DFT results

With CHGNet 0.3.0 (machine-learned potential), we obtain for L12 Pt3Al ((110) plane strained biaxially by +0.8%) (remark: without LO-TO splitting) a highest Γ-point phonon frequency of 219 1/cm.

Calculations on Cu3Au-type NbIr3 ((001) plane strained biaxially by +0.75%) with GGA-PBEsol yield a lowest zone-center optical phonon frequency (negative if imaginary) of 134.0 1/cm.

With vdW-DF-cx, we obtain for the Au-Mg-Cu compound AuMgCu2 (P4/mmm) a calculated energy gap of 0.00 eV.

With r²SCAN, we obtain for InGa2AlAs4 (indium gallium aluminum arsenide) (R3m) (keeping the InGa2AlP4 lattice) (remark: without LO-TO splitting) a highest Γ-point phonon frequency of 420 1/cm.

With EAM (force field), we obtain for the Co-Ni compound CoNi2 (I4/mmm) ((001) plane strained biaxially by -1%) a strain energy E_s of 1.597 meV/atom and an avg. in-plane stress (+ = tension) of -2.198 GPa.

Calculations on B20 CoSi (P213) (-1.5% [111] uniaxial strain) with PBEsol+DMFT yield a maximum PM-phase persistent d-shell moment of 0.065 μ_B, a largest unscreened (instantaneous) d-shell local moment of 1.312 μ_B and a quasiparticle mass enhancement factor m*/m_b of 1.270.

Calculations on the Zn-Ag-Au compound Zn8AgAu (P2/m) with GGA-PBEsol (remark: without LO-TO splitting) yield a highest Γ-point phonon frequency of 202 1/cm.

Calculations on the W-Ru-Ag compound W2Ru5Ag (Amm2) with PET-OMAD-S (machine-learned potential) yield a G_VRH of 129.1 GPa, a Young's modulus (Voigt–Reuss–Hill average) of 337.1 GPa, a Poisson's ratio (Voigt–Reuss–Hill average) of 0.305, a v_L (polycrystal) of 5.657 km s⁻¹, a polycrystalline transverse sound velocity of 2.995 km s⁻¹ and a Θ_D (elastic) of 412.1 K.